formula, case, theory, remark, result
CH3NCH(ads) → CH2NCH(ads) + H(ads) on Si-terminated IrSi(011) (axes b < a < c), -, harmonic transition-state theory on RPBE//rev-vdW-DF2, -, log₁₀ of the forward rate constant k_f (s⁻¹) at 200 °C -2.5; log₁₀ of the forward rate constant k_f (s⁻¹) at 300 °C 0.0; log₁₀ of the forward rate constant k_f (s⁻¹) at 400 °C 1.8; log10 of the reverse reaction rate per site in s⁻¹ at unit coverages and 300 °C 6.1
free-standing (100) film of 5 cation layers cut from body-centred tetragonal (P42/mnm) ZnO, "indexed on a 5.5 × 5.5 × 3.3 Å cell, bare", r2SCAN+rVV10, not checked against measurements, "surface stress along the 3.25 Å cell edge (tensile positive) -1.02 N/m; τ_⊥ (surface stress normal to the 3.25 Å cell edge, tension positive) -1.25 N/m; magnitude of the surface stress f_xy (x along the 3.25 Å cell edge) 0.00 N/m"
"Ti-doped m-Hf0.5Zr0.5O2 (P21/c), 6.25 cat% Ti", "stress-free, one quasi-random Hf15Zr15Ti2O64 cell", PBEsol, -, "one third of the trace of the static dielectric tensor at fixed strain 20.6; minimum principal value of the static relative permittivity tensor at fixed strain 16.5; ε_2^S (static, ε_1^S ≤ ε_2^S ≤ ε_3^S, principal values) 21.4; maximum principal value of the clamped static dielectric tensor (constant strain) 23.8"
"aqueous conversion of [Zn(HO2)(OH)(H2O)3] (distorted trigonal bipyramidal, singlet, ligand bound by 1 O, protonated at O) to [Zn(HO2)(OH)(H2O)2] (tetrahedral, singlet, ligand bound by 1 O, protonated at O)", "balanced by liquid water; ligand, in any protonation state: peroxide", LC-ωPBE-D3(BJ)/SMD//B3LYP-D4 with no outer waters, not checked against measurements, standard ΔG at 25 °C -10.3 kJ mol⁻¹
neutral Al atom interacting with a neutral Ca atom in vacuum, "lowest electronic state found, spin-unrestricted", scalar-relativistic PBE0, unlike r2SCAN's, N_α − N_β at R = 1.1 Å 1
"amorphous multicomponent oxide with In, Ga and Zn cations in a mole ratio of 3:1:2", "H atom (of a hydroxyl; nearest O at 0.979 and 2.93 Å; its O has In at 2.14 Å (which has 6 O), In at 2.19 Å (6 O)) at interstitial H (charge -1; as a hydroxyl; nearest metals Zn at 2.2 Å, In at 2.4 Å, In at 2.6 Å, In at 2.7 Å and Ga at 3.0 Å)", LAK on r2SCAN geometries, "such values missed their lab check, which had only other elements; a learned potential made the glass; metals trap two of the electrons, and in HSE06 such forms are almost never as stable as charge +1", ²H quadrupole coupling C_Q (eQV_zz/h) 0.254 MHz; electric field gradient asymmetry parameter 0.08
bcc niobium metal, "(110) top surface, current in that plane and perpendicular to [1-11], single crystal with fully diffuse surfaces", r2SCAN + a Boltzmann size-effect model, not checked against measurements; the phonons aren't converged, "ρ(295 K) of a square wire, w = h = 5 nm 27.1 μΩ cm; ρ(295 K) of a square wire, w = h = 10 nm 23.2 μΩ cm; ρ(295 K) of a square wire, w = h = 20 nm 21.3 μΩ cm"
reaction Ni(iPr-dad)* → Ni(CH3CH(CH3)NCHCHNC(CH3)CH3)* + H* on Ni(111), "iPr-dad: 1,4-diisopropyl-1,4-diazabutadiene", harmonic transition-state theory on optB88-vdW//rev-vdW-DF2, the same calculation in rev-vdW-DF2 missed its lab check on barriers, log₁₀ of the forward rate constant k_f (s⁻¹) at 200 °C 7.8; log₁₀ of the forward rate constant k_f (s⁻¹) at 300 °C 8.8; log₁₀ of the forward rate constant k_f (s⁻¹) at 400 °C 9.4; log10 of the reverse reaction rate per site in s⁻¹ at unit coverages and 300 °C 7.5